Calculated properties

Task: estimate the r²SCAN + T-matrix and Boltzmann transport result for the P_i defect in 4H-SiC (4H, q = +3, without phonon-carrier scattering, isotropic average) (remark: this method missed its lab check on dopants that give free carriers; the defect's scattering is probably a little low).
Answer: number density of defects degrading the 300 K lattice thermal conductivity by 10% 7.7e+18 cm⁻³ and number density of defects degrading the 300 K lattice thermal conductivity by 50% 1.7e+20 cm⁻³

Task: estimate the PBEsol (partly with r²SCAN force constants) + T-matrix and Boltzmann transport result for a vanadium-on-aluminum substitution in 2H-AlN (charge state +2, free-carrier scattering neglected, directionally averaged) (remark: the same calculation in r2SCAN missed its lab check on dopants that give free carriers; the defect's scattering is probably a little low).
Answer: number density of defects degrading the 300 K lattice thermal conductivity by 10% 1.4e+19 cm⁻³ and number density of defects degrading the 300 K lattice thermal conductivity by 50% 1.9e+20 cm⁻³